First-principles data

Within r2SCAN+rVV10, the band of the Si-H stretch of SiH bonded to two Ge and Si (one mode per cell) at the reacting site after the step Si2H6(g) → Si2H5* + H* (at the two atoms of one dimer (bare Si and bare Si)) on clean Si$_{0.5}$Ge$_{0.5}$(001) (2 × 1) (2.5 nm² cell) (remark: the product may have lower forms) is found to have a mean bond distance of the stretching bonds of 1.493 angstrom and a bond-parallel Cartesian force constant k$_∥$ between the two bonded atoms of 16.1 eV/Å².
The band of the O-H stretch of weakly hydrogen-bonded OH bonded to Si (the lower in wavenumber of 2 such; 2 modes per cell) at the reacting site before the step O-H* + SiMe3(OMe) → O-SiMe2(OMe)* + CH4 on Q³ α-cristobalite SiO$_2$(101) surface (4.9 SiOH nm⁻²) (1.6 nm² cell) was studied in r2SCAN+rVV10, where its mean bond distance of the stretching bonds equals 0.968 angstrom, its bond-parallel Cartesian force constant k$_∥$ between the two bonded atoms equals 47.1 eV/Å² and its HB length (H...O) equals 2.30 angstrom.
Within rev-vdW-DF2, the band of the O-H stretch of hydrogen-bonded OH bonded to two Hf (one mode per cell) at the reacting site before the step O-H* + InMe3 → O-InMe2* + CH4 on hydroxylated m-HfO$_2$($\bar{1}$11) with 2.3 terminal and 2.3 bridging OH groups per nm² (1.3 nm² cell) is found to have a mean bond distance of the stretching bonds of 1.012 angstrom.
Within PBEsol, the band of the Al-O stretch of OH bonded to two Al (the higher in wavenumber of 2 such; 3 modes per cell) at the reacting site after the step O-H* + Hf(MeCp)2Me(OMe) → O-Hf(MeCp)2(OMe)* + CH4 on hydroxylated alpha-Al$_2$O$_3$ (0001) carrying 15.3 × 10¹⁴ bridging OH/cm² (1.4 nm² cell) (remark: the product may have lower forms) is found to have a mean bond distance of the stretching bonds of 1.799 angstrom.